Simulation summary

r2SCAN meta-GGA run on ScAlO3 in R3c finished: total (electronic + ionic) dielectric constant = 14.8
r2SCAN+U, with HSE06's ε∞ run on orthorhombic Ca₃FeSi₂O₈ in Pmc2₁, no. 26 finished: total (electronic + ionic) dielectric constant = 8.8
r2SCAN+rVV10 run on cubic K₄GeSe₄ in P-43n, no. 218 finished: total (electronic + ionic) dielectric constant = 6.5
r2SCAN, with HSE06's ε∞ run on GdInO3 in Pnma finished: total (electronic + ionic) dielectric constant = 26.5
PBE0 run on orthorhombic Ca₂Ga₆O₁₁ in Pnnm, no. 58 finished: total (electronic + ionic) dielectric constant = 15.1
HSE06 hybrid DFT run on monoclinic HfO₂ finished: total (electronic + ionic) dielectric constant = 16.9 [lab value: static permittivity = 17 (monoclinic)]
r2SCAN+U, with HSE06's ε∞ run on triclinic Li₅Fe₃As₂O₁₀ in P1, no. 1 finished: total (electronic + ionic) dielectric constant = 16.3
r2SCANh run on monoclinic Li₅TaO₅ in C2/m, no. 12 finished: total (electronic + ionic) dielectric constant = 19.1
r2SCAN+U, with PBEsol+U's ε∞ run on monoclinic WO₂F in C2/c, no. 15 finished: total (electronic + ionic) dielectric constant = 22.4
r2SCANh run on BaZn2O3 in Cmc21 finished: total (electronic + ionic) dielectric constant = 12.4
r2SCAN meta-GGA run on orthorhombic Na₂Ga₂GeS₆ in Fdd2, no. 43 finished: total (electronic + ionic) dielectric constant = 8.4
r2SCANh run on tetragonal Zn₂SeS in P-4m2, no. 115 finished: total (electronic + ionic) dielectric constant = 8.7
r2SCAN+U, with HSE06's ε∞ run on triclinic NiGeO₂ in P1, no. 1 finished: total (electronic + ionic) dielectric constant = 18.0
r2SCANh run on trigonal Ge₃SiO₈ in P3₂21, no. 154 finished: total (electronic + ionic) dielectric constant = 5.4
r2SCANh run on orthorhombic Cd₂SnO₄ in Pbam, no. 55 finished: total (electronic + ionic) dielectric constant = 12.9
r2SCAN meta-GGA run on monoclinic La₂W₂O₉ in P2₁/c, no. 14 finished: total (electronic + ionic) dielectric constant = 28.1
r2SCAN meta-GGA run on VCoGe in F-43m finished: total (electronic + ionic) dielectric constant = 40.1
r2SCANh run on orthorhombic MgSiAsP in I2₁2₁2₁, no. 24 finished: total (electronic + ionic) dielectric constant = 10.0
r2SCANh run on orthorhombic Cs₂TeO₄ in Pnma, no. 62 finished: total (electronic + ionic) dielectric constant = 8.3
r2SCAN+rVV10 run on monoclinic Cu₂ZnSiSe₂S₂ in C2, no. 5 finished: total (electronic + ionic) dielectric constant = 9.7
r2SCAN meta-GGA run on cubic BeO in F-43m, no. 216 finished: total (electronic + ionic) dielectric constant = 6.9 [lab value: BeO (P63mc): static permittivity = 6.7 (at 1 GHz)]
r2SCAN, with HSE06's ε∞ run on orthorhombic perovskite GdGaO₃ finished: total (electronic + ionic) dielectric constant = 20.2
r2SCANh run on trigonal LaZrSbO₆ in P312, no. 149 finished: total (electronic + ionic) dielectric constant = 17.3
r2SCAN+U run on triclinic W₃TeO₁₂ in P1, no. 1 finished: total (electronic + ionic) dielectric constant = 30.8